Formula; Space group; System; Method; Remark; Result
Ti2GeSi3; Pmmn; Cl(i); DFT-r2SCAN; with the framework broken; interstitial chlorine binding energy -4.65 eV
Ti5TaC3; C2/m; Cl(i); DFT-r2SCAN; -; "interstitial chlorine binding energy -0.38 eV; ΔV_rel(Cl_i) 9.5 Å^3; net cell magnetic moment change ΔM for one added Cl atom 0.00 Bohr magnetons"
ScMgAl2; P4/mmm; Cl(i); DFT-r2SCAN; -; "interstitial chlorine binding energy -1.63 eV; ΔV_rel(Cl_i) 27.8 Å^3; net cell magnetic moment change ΔM for one added Cl atom 0.00 Bohr magnetons"
Zr2Ti2GaC3; P6_3/mmc; Cl(i); DFT-r2SCAN; with one Ga atom pushed out of its site, with the framework broken; interstitial chlorine binding energy 0.74 eV
alpha-Al2O3; R-3c; Cl(i); DFT-r2SCAN; -; "interstitial chlorine binding energy -10.00 eV; ΔV_rel(Cl_i) 18.9 Å^3; net cell magnetic moment change ΔM for one added Cl atom 1 Bohr magnetons"
Y2(CN2)3; C2/m; Cl(i); DFT-r2SCAN; may include the filling of a band; interstitial chlorine binding energy -0.95 eV
ScHf6N8; Fm-3m; Cl(i); DFT-r2SCAN; -; "interstitial chlorine binding energy -4.40 eV; ΔV_rel(Cl_i) 14.3 Å^3; net cell magnetic moment change ΔM for one added Cl atom 0.00 Bohr magnetons"
HfTiPd6; P63/mmc; interstitial Cl; DFT-r2SCAN; -; "interstitial chlorine binding energy -3.08 eV; ΔV_rel(Cl_i) 25.3 Å^3; net cell magnetic moment change ΔM for one added Cl atom 0.00 Bohr magnetons"
TiVC; I-42d; Cl(i); DFT-r2SCAN; -; "interstitial chlorine binding energy -1.38 eV; ΔV_rel(Cl_i) 9.9 Å^3; net cell magnetic moment change ΔM for one added Cl atom 0.00 Bohr magnetons"
BaSrO2; R-3m; Cl(i); DFT-r2SCAN; with one O atom pushed out of its site, with the framework broken; interstitial chlorine binding energy -1.05 eV
NaPrSe2; R-3m; Cl(i); DFT-r2SCAN; 4f moments left out; "interstitial chlorine binding energy -0.79 eV; ΔV_rel(Cl_i) 42.7 Å^3; net cell magnetic moment change ΔM for one added Cl atom 1 Bohr magnetons"
D022 TiAl3; I4/mmm; interstitial Cl; DFT-r2SCAN; -; "interstitial chlorine binding energy -3.48 eV; ΔV_rel(Cl_i) 26.3 Å^3; net cell magnetic moment change ΔM for one added Cl atom 0.00 Bohr magnetons"
Pt7Au; Fm-3m; interstitial Cl; DFT-r2SCAN; -; "interstitial chlorine binding energy -4.56 eV; ΔV_rel(Cl_i) 26.1 Å^3; net cell magnetic moment change ΔM for one added Cl atom 0.00 Bohr magnetons"
Zr2V2C3; C2/m; interstitial Cl; DFT-r2SCAN; -; "interstitial chlorine binding energy -1.32 eV; ΔV_rel(Cl_i) 13.5 Å^3; net cell magnetic moment change ΔM for one added Cl atom 0.00 Bohr magnetons"
Zr5O2N; C2/c; Cl(i); DFT-r2SCAN; with one O atom pushed out of its site, with the framework broken; interstitial chlorine binding energy 0.03 eV
Al2GeO5; Pnnm; Cl(i); DFT-r2SCAN; -; "interstitial chlorine binding energy -1.44 eV; ΔV_rel(Cl_i) 2.9 Å^3; net cell magnetic moment change ΔM for one added Cl atom 1 Bohr magnetons"